Computed values

r²SCAN predicts that CGe6Si (P3m1) has a unit-cell parameter a of 3.813 Å, a unit-cell parameter c of 12.54 Å, a density ρ of 5.003 g/cm³, an average nearest-neighbor distance of 2.264 Å, a shortest bond length from Si to its first coordination sphere of 2.355 Å and a longest Si bond length in the first coordination shell of 2.386 Å.